Computed values

| formula | case | method | remark | result |
|---|---|---|---|---|
| amorphous Si28B6P4O75 (BPSG, 3 B : 2 P : 14 Si) | one He atom | r2SCAN on r2SCAN+rVV10 geometries | not checked against measurements; the glass is a bond-switching model | median over 5 cells of the minimum solution energy (relative to the free gas, negative if bound) 0.00 eV |
| glassy Si2N2O | one Kr atom | r2SCAN on r2SCAN+rVV10 geometries | not checked against measurements; a learned potential made the glass; in some cells counted from a lower form of the glass | median over 5 cells of the minimum solution energy (relative to the free gas, negative if bound) 0.98 eV |
| amorphous SiCN:H dielectric whose H atomic fraction is 21% (represented by Si46N32C26H28) | one CO molecule | r2SCAN+rVV10 | not checked against measurements; the glass is a bond-switching model; for the intact gas, which may also react with the glass; in some cells counted from a lower form of the glass | median over 5 cells of the minimum solution energy (relative to the free gas, negative if bound) -0.32 eV; ΔE_sol with ZPE (most stable site, relative to the free gas, < 0 if bound, median of 5 cells) -0.30 eV |
| organosilicate glass (SiCOH) with CH3/Si = 1/3 (Si30C10O55H30 model) | one Cl2 molecule | r2SCAN+rVV10 | not checked against measurements; the glass is a bond-switching model | median over 5 cells of the minimum solution energy (relative to the free gas, negative if bound) -0.51 eV; ΔE_sol with ZPE (most stable site, relative to the free gas, < 0 if bound, median of 5 cells) -0.49 eV |